Simulation summary

glassy InGaZnO4, O atom (bonded to 2 In, 1 Ga and 1 Zn at 1.86 to 2.34 Å), defect-free, quenched sample 6 / LAK on r²SCAN geometries (remark: such values missed their lab check; a learned potential made the glass) / ¹⁷O quadrupole coupling constant (C_Q) -3.43 MHz
the (10-15)[1-210] symmetric tilt grain boundary in hcp Zr / r²SCAN + Landauer transport (remark: this method missed its lab check) / AR 2.29 fΩ m² / mean electron reflectivity 57.4 % / Landauer conductance per unit cross-sectional area 0.2512 ×10¹⁵ S/m²